First-principles data

Q: What does DFT (LDA) give for Ru substituting for Mo in Mo2GaC MAX phase (P63/mmc) (1 in 16) (remark: doubtful: it includes the strain energy of another functional's geometry)?
A: The energy of substitution is 0.9 eV.